| formula | system | theory | remark | log10 of the reaction rate per bond in s⁻¹ at 400 °C, in equilibrium with the gas at 1 bar | log10 of the reaction rate per bond in s⁻¹ at 900 °C, in equilibrium with the gas at 1 bar |
|---|---|---|---|---|---|
| hydrogenated a-Si containing 10 atomic percent hydrogen (represented by H$_{12}$Si$_{108}$) | reaction Si-H + HF → Si-F + H2 of one molecule with one Si-H bond, at one 1.49 Å bond picked as typical, with the attacked Si bonded to 2 H and 2 Si, and the leaving H to 1 Si | transition-state theory on r²SCAN+rVV10 | not checked against measurements; a learned potential made the glass; some cells of the glass have a lower form; no tunnelling or back reaction | -3.2 | 0.8 |
| amorphous Hf$_{2}$Si$_{2}$O$_{5}$N$_{2}$ network | reaction Si-O + H2O → Si-OH + H-O of one molecule with one Si-O bond, at one 1.64 Å bond picked for a low transition state, with the attacked Si bonded to 3 O and 1 N, and the leaving O to 1 Si and 2 Hf at angles of 90° and 138° to the bond | transition-state theory on r²SCAN+rVV10 | not checked against measurements; a learned potential made the glass; other bonds change too; the search is unsure in glasses with a metal; the attacked bond doesn't fully break; no tunnelling or back reaction | 6.1 | 5.7 |